formula & space group & system & theory & remark & result \\
\hline
wurtzite GaN & P6₃mc & interstitial Ta atom, net spin 1 μB at charge +4 and 0 μB at charge +3, in a metastable form at charge +4 & hybrid DFT (HSE06) & the same atoms are lower as another defect; an unsure charge correction; from an extrapolated curve; such barriers missed their lab check, and real ones can be far lower & classical activation energy for electron capture at charge +4, from the CC diagram 1.04 eV \\
rutile (TiO₂) & - & Ir-on-Ti substitution, net spin 3 μB at charge +2 and 2 μB at charge +1 & DD-r2SCAN & depends on the cell's size; the host also self-traps holes; from an extrapolated curve; such barriers missed their lab check, and real ones can be far lower & hole capture barrier Eb (classical, CCD, initial charge state q = +1) 0.03 eV \\
ferroelectric orthorhombic HfO₂ & - & N-on-O substitution, on the O site with 4 Hf neighbours at a mean 2.18 Å, net spin 1 μB at charge 0 and 0 μB at charge -1, in a metastable form at charge 0 & DD-r2SCAN & from an extrapolated curve; such barriers missed their lab check, and real ones can be far lower & hole capture barrier Eb (classical, CCD, initial charge state q = -1) 0.18 eV \\
zinc-blende GaAs & F4̄3m & interstitial W atom, net spin 2 μB at charge +2 and 1 μB at charge +1 & DD-r2SCAN & from an extrapolated curve; such barriers missed their lab check, and real ones can be far lower & classical activation energy for electron capture at charge +2, from the CC diagram 0.73 eV; hole capture barrier Eb (classical, CCD, initial charge state q = +1) 0.14 eV \\
bixbyite In₂O₃ & - & Te-on-O substitution, net spin 0 μB at charge +2 and 1 μB at charge +1 & DD-r2SCAN & one charge is never the lowest (negative U); the host also self-traps holes; such barriers missed their lab check, and real ones can be far lower & hole capture barrier Eb (classical, CCD, initial charge state q = +1) 0.49 eV \\
β-Ga₂O₃ & - & S-on-O substitution, on the O site with 3 Ga neighbours at a mean 1.91 Å, net spin 1 μB at charge +1 and 0 μB at charge 0 & HISS & one charge is never the lowest (negative U); the host also self-traps holes; such barriers missed their lab check, and real ones can be far lower & hole capture barrier Eb (classical, CCD, initial charge state q = 0) 0.09 eV; Marcus barrier for hole capture in charge state 0 0.06 eV \\
C & Fd3̄m & C self-interstitial neighboring an interstitial H atom, net spin 0 μB at charge +1 and 1 μB at charge 0 & DFT (r2SCAN) & such barriers missed their lab check, and real ones can be far lower & hole capture barrier Eb (classical, CCD, initial charge state q = 0) 0.64 eV; Marcus barrier for hole capture in charge state 0 0.52 eV \\
ordered Hf₀.₅Zr₀.₅O₂ & Pc & oxygen divacancy, on the O site with 2 Hf + 2 Zr neighbours at a mean 2.19 Å and the O site with 2 Hf + 2 Zr neighbours at a mean 2.19 Å, net spin 0 μB at charge 0 and 1 μB at charge -1, in a metastable form at charge 0 & DFT (r2SCAN) & one charge is never the lowest (negative U); from an extrapolated curve; such barriers missed their lab check, and real ones can be far lower & classical activation energy for electron capture at charge 0, from the CC diagram 0.03 eV; Marcus barrier for conduction-band electron capture by the 0 charge state 0.03 eV \\